DFT results

Crystal  Case  Functional  Remark  Result
3C-SiC (space group F-43m) with 1.56% of the C atoms replaced by Ga (7.6×10²⁰ cm⁻³)  regularly spaced neutral dopants, constrained to the pristine r2SCAN cell, no SO coupling  LAK on r2SCAN geometries  not checked against measurements  calculated mean energy of the second-lowest majority-spin impurity band in the gap (above the valence band edge) 1.04 eV; calculated bottom of the second-lowest majority-spin impurity band in the gap (above the valence band edge) 0.89 eV; calculated top of the second-lowest majority-spin impurity band in the gap (above the valence band edge) 1.18 eV; filling of the second-lowest majority-spin impurity band in the gap 100 %; share on Ga of the second-lowest majority-spin impurity band in the gap 29 %; site-projected weight on the neighbors of Ga (second in-gap impurity band from the bottom, majority spin) 24 %
GaN (space group P63mc) doped with 2.7×10²¹ cm⁻³ Ge (6.25% of the N sublattice)  regularly spaced neutral dopants, constrained to the pristine r2SCAN cell, no SO coupling  DFT (r2SCAN)  not checked against measurements; the valence band edge is ill-defined  calculated mean energy of the second-lowest majority-spin impurity band in the gap (above the valence band edge) 0.88 eV; calculated bottom of the second-lowest majority-spin impurity band in the gap (above the valence band edge) 0.58 eV; calculated top of the second-lowest majority-spin impurity band in the gap (above the valence band edge) 1.92 eV; filling of the second-lowest majority-spin impurity band in the gap 97 %; share on Ge of the second-lowest majority-spin impurity band in the gap 31 %; site-projected weight on the neighbors of Ge (second in-gap impurity band from the bottom, majority spin) 26 %